Computed values

## ordered In0.5Ga0.5Sb0.25As0.75 (Cm, No. 8)
r2SCAN results
remark: doubtful: the gap is so narrow that the bands may be crossed or inverted
calculated bandgap: 0.05 eV

## eitelite Na2MgC2O6
vdW-DF3-opt2 results
calculated bandgap: 4.49 eV